InLiO [P4/mmm], +1.5% equibiaxial strain in (001) | DFT-PBEsol | out-of-plane strain normal to (001) -0.300 %
YSc2InN4 [I-4m2], -0.75% biaxial strain in the (001) plane | DFT (r2SCAN) | out-of-plane strain normal to (001) 0.524 %
T′-Pr2CuO4 [I4/mmm], +1% biaxial strain in the (001) plane | DFT-PBE | out-of-plane strain normal to (001) -0.541 %
Ba2SnTiO6 [P4/mmm], +4.5% equibiaxial strain in (001) | DFT-PBE | out-of-plane strain normal to (001) -2.702 %
MgAg2SiS4 [I-4], +4.5% biaxial strain in the (001) plane | DFT-PBEsol | out-of-plane strain normal to (001) -6.719 %
NbVO5 [Cm], +1.6% equibiaxial strain in (001) | DFT-PBEsol | out-of-plane strain normal to (001) -1.403 %
YBaCuFeO5 [P4mm], +1.2% equibiaxial strain in (001) | DFT-PBEsol | out-of-plane strain normal to (001) -1.286 %
FeNi2Ge [P4/mmm], -1% biaxial strain in the (001) plane | DFT-PBEsol (remark: not the ground state) | out-of-plane strain normal to (001) 0.957 %
Mn3AgN [P-4m2], -1% equibiaxial strain in (001) | DFT-PBEsol | out-of-plane strain normal to (001) 0.557 %
TiTaN2 [P4/mmm], +3% equibiaxial strain in (001) | DFT-PBEsol | out-of-plane strain normal to (001) -0.938 %
Zn5S4Se [I-4m2], -2.4% equibiaxial strain in (001) | DFT (r2SCAN) | out-of-plane strain normal to (001) 2.832 %
γ′-Fe2Ni2N, -2.4% equibiaxial strain in (001) | DFT-PBE | out-of-plane strain normal to (001) 1.690 %
In2GaAs3 [I-4m2], -0.8% biaxial strain in the (001) plane | DFT-PBE | out-of-plane strain normal to (001) 0.793 %
MnFePd6 [P4/mmm], +0.75% equibiaxial strain in (001) | DFT-PBEsol | out-of-plane strain normal to (001) -0.949 %
Na4AsBr [I4/mmm], -2% biaxial strain in the (001) plane | DFT-PBE | out-of-plane strain normal to (001) 0.423 %
CdHgO2 [P4/mmm], +0.8% equibiaxial strain in (001) | DFT-PBE | out-of-plane strain normal to (001) -1.086 %